Computed values

monoclinic C$_{9}$H$_{8}$ClCoN$_{3}$O$_{3}$ (Cc); r2SCAN+rVV10; elastic constant (C11) 39.3 GPa; elastic constant (C12) 43.7 GPa; elastic constant (C13) 18.0 GPa; elastic constant (C22) 94.2 GPa; elastic constant (C23) 12.5 GPa; elastic constant (C33) 28.4 GPa